Calculated properties

When perovskite SrZrO3 with 1 Nb for Zr and 1 N for O in 8 formula units (lowest arrangement found, stress-free, space group P1, pseudocubic axes a ≤ b ≤ c) is calculated with DFT-LDA (remark: not checked against measurements; the cell is polar, so this may be a frozen ferroelectric's response; includes local shifts around the defects), the ionic polarization from formal charges is 4.2 μC/cm².

We ran rev-vdW-DF2 on NH2 on iridium(111) with a Me-amd precoverage of 2.5 per nm² (1.61 nm² cell, Me-amd: N,N'-dimethylacetamidinate) and found that its shortest bond from adsorbate N to surface Ir is 2.11 Å and its N-H bond length within the adsorbate is 1.02 Å.

When an O atom (in C8H24N4O3Ta; bonded to H and O) of the adsorbed product of the step O-Ta(NMe2)4* + O3 → O-Ta(NMe2)3(NMeCH2-OOOH)* (earlier: Ta(NMe2)5 binds at O-H and loses NMe2 as HNMe2) on α-cristobalite SiO2(101) surface with 4.9 single silanol groups per nm² (adsorption density 0.61 nm⁻²) is calculated with r²SCAN on r²SCAN+rVV10 geometries (remark: the product may have lower forms), the Bader charge of O (ground state) is -0.56 e.

We ran HSE06 ΔSCF on r²SCAN+rVV10 geometries on a Ga atom (in CH3Ga; bonded to C, and to 4 O of the surface) of the adsorbed product of the step O-H* + O-GaMe2* → (O)2GaMe* + CH4 (earlier: GaMe3 binds at O-H and loses Me as CH4) on hydroxylated rutile SnO2(110) slab, 4.7 terminal OH and 4.7 μ-OH per nm² (adsorption density 0.78 nm⁻²) (remark: not checked against measurements; the product may have lower forms) and found that its core-level Ga 2p3/2 binding-energy shift (relative to Ga bonded to 3 C in gaseous GaMe3) is 0.10 eV.

We ran DFT (r2SCAN) on an O atom (neighbours Zn at 1.88 Å (which has 4 O), Zn at 1.97 Å (3 O), Zn at 1.98 Å (4 O), Zn at 2.05 Å (4 O); 2.69 Å from the defect) at an O vacancy holding one H (charge -1; as H on metal; the missing O was bonded to 1 In, 1 Ga and 2 Zn; nearest metals Ga at 1.7 Å, Zn at 1.9 Å, In at 2.1 Å, Zn at 2.2 Å and Zn at 3.4 Å) in InGaZnO4 quenched into the amorphous state at 270 K ps⁻¹ (remark: such values missed their lab check; a learned potential made the glass; metals trap two of the electrons, and in HSE06 such forms are almost never as stable as charge +1) and found that its quadrupole coupling C_Q of ¹⁷O is 3.17 MHz and its field-gradient asymmetry η is 0.17.

When the recoil ejection of N from the surface of bare cubic TaN(100) (kick 50° from the outward normal at a random open azimuth to the N atom, which has 5 N-Ta bonds to the surface and is outermost, 0.77 nm² cell at 0 K) is calculated with DFT (r2SCAN), the mean length of its N-Ta bonds to the surface (before the kick) is 2.25 Å, the Bader charge of the kicked N (before the kick) is -1.73 e and the mean Bader charge of the Ta bonded to it (before the kick) is 1.79 e.

We ran r²SCAN on HSE06 geometries on the Sr_Hf–Sn_Hf pair in baddeleyite-type HfO2 (charge -1, spin 1/2, about C1 symmetry, nucleus: Hf with 7 O at 2.03 to 2.29 Å, 2.14 Å from the atom with the most spin) (remark: this charge is never the stable one) and found that its net spin on the atom (in its Voronoi cell) is 0.000 electrons.

When the product complex for the gas-phase ligand-exchange reaction In(CH3)Cl2 + Al(CH3)3 → In(CH3)2Cl + Al(CH3)2Cl (singlet state) is calculated with ωB97X-D3(BJ), the entropy at 298 K and 1 bar relative to the separated reactants is -176.1 J/(mol K), the Cl-Al distance (additional bond between the two reactants) is 2.29 Å, the Cl-Al Mayer bond order (additional bond between the two reactants) is 0.67 and the total Hirshfeld charge on the first reactant's atoms is 0.10 e.

We ran DFT (r2SCAN) on Ni substituting for Ru at the Σ5 (210)[001] symmetric tilt grain boundary in RuAl with the CsCl structure (solute on the Ru site 1.6 Å away from the interface plane, boundary area of 1.19 nm² per solute atom) (remark: not checked against measurements) and found that its segregation energy from a substitutional site in bulk RuAl (negative if bound) is 0.25 eV.

When the reaction O-H* + SiH3(NiPr2) → O-SiH3* + HNiPr2 (first ligand exchange) on Si(111), with one OH on each top Si atom (computational cell spanning 1.15 nm^2) is calculated with HSE06-D3(BJ)//r²SCAN+rVV10 with a CCSD(T) cluster correction (remark: r2SCAN+rVV10 missed its lab check on barriers), the activation barrier (from the adsorbed state) is 0.42 eV, the transition-state energy (relative to the separated reactants) is -0.15 eV, the reverse barrier (from the adsorbed products) is 1.02 eV and the overall barrier (largest rise from any state to a later one, desorption included) is 0.42 eV.

When a Ti atom (bonded to 1 O at 1.97 Å and 5 N at 2.10 to 2.15 Å; 2.0 Å from the defect's centre; in the electrode's outer plane) at an O vacancy (2.0 Å into the amorphous ZrO2 from the electrode's outer plane) in a stack of a-ZrO2 between two TiN(001) contacts (5.2 extra O/nm²) is calculated with r²SCAN ΔSCF (remark: atoms' shifts narrowly missed their lab check; one small model of the interface; includes a wider rearrangement of the stack; atoms move off their sites; the defect has rebonded away from its first site), the core-level Ti 2p binding-energy shift (relative to the same atom without the defect) is -0.14 eV.

When interstitial H near the interface of SiO2 on the polar faces of GaN (1.5 Å into the amorphous SiO2 from interface 1, the Ga face, (0001), of GaN against SiO2, bonded to 1 O at charge +1, bonded to 1 Ga at charge -1) is calculated with hybrid DFT (HSE06) (remark: one site in one model; the H stays a proton, with its electrons on the stack's own atoms), the net spin moment (charge state 0) is 1 μB, the length of the H atom's shortest bond, to O (charge state 0) is 0.975 Å, the intrinsic atomic orbital (IAO) charge of the H atom (charge state 0) is 0.43 e and the largest Hirshfeld spin of one atom, on Ga (charge state 0) is 0.52 μB.

When randomly placed In atoms on Rh sites in Rh (space group Fm-3m, no. 225) (concentration of 12.0 per 100 host sites) is calculated with DFT (PBEsol), the density is 12.2 g/cm³ and the volume change from the perfect crystal with as many sites (uncertain by 0.5 points or more) is 5.2 %.

We ran DFT (r2SCAN) on the Cd_N defect in molybdenum nitride MoN (space group Pnma, no. 62) (remark: not checked against measurements; the perfect host can distort, which makes this less sure) and found that its solution energy (against bulk Cd and N2) is 9.11 eV.

When an O atom (bonded to 2 In and 1 Ga; 3.13 Å from the defect) at interstitial H (charge -1; as H on metal; nearest metals In at 1.9 Å, In at 2.0 Å, Ga at 3.2 Å, Ga at 3.2 Å and In at 3.5 Å) in amorphous In-Ga mixed oxide with a molar In-to-Ga ratio of 1:2 is calculated with DFT (r2SCAN) (remark: not checked against measurements; a learned potential made the glass; usually not the lowest form at this charge; includes a lasting rearrangement of the glass; without the cell's charged background, about 0.2 eV higher per unit of positive charge; with the core hole its sign may differ), the initial-state O 1s binding-energy shift (relative to its element's mean in the defect-free film) is -0.01 eV and the initial-state O 1s binding-energy shift (relative to the same atom without the defect) is 0.04 eV.

When Sc on Hf's site next to Sr on Hf's site in HfZrO4 (space group Pc) (an ordered alloy, in its lowest form at each charge) is calculated with hybrid DFT (HSE06) (remark: not checked against measurements), the lowest principal value of the elastic dipole (positive if it expands the crystal) (charge -1, Fermi level at the valence band top) is 13.1 eV, the middle principal value of the elastic dipole (positive if it expands the crystal) (charge -1, Fermi level at the valence band top) is 19.1 eV and the highest principal value of the elastic dipole (positive if it expands the crystal) (charge -1, Fermi level at the valence band top) is 24.5 eV.